As measured, unstrained VPt3 (phase not stated) has an ordered moment of 1 μB (for V, 1.7 K, atomically ordered). When D022 VPt3 (+2.4% biaxial strain in the (001) plane) is calculated with MS-PBEl, the density of electronic states g(E) within roughly 0.2 eV on either side of the Fermi level is 0.898 states/eV per atom, the average Fermi velocity is 3.279 10⁵ m/s, the spin polarization near E_F is 43.81 % and the largest local magnetic moment (spin contribution) is 1.179 μB.

When C11b Cr2Al (I4/mmm, tetragonal) (+1.5% uniaxial strain along [001], other dimensions held) is calculated with PBEsol, the density of electronic states g(E) within roughly 0.2 eV on either side of the Fermi level is 0.868 states/eV per atom, the average Fermi velocity is 2.717 10⁵ m/s, the strain-induced change in total energy is 2.495 meV atom⁻¹ and the longitudinal stress in uniaxial tension (+) or compression (−) is 4.352 GPa.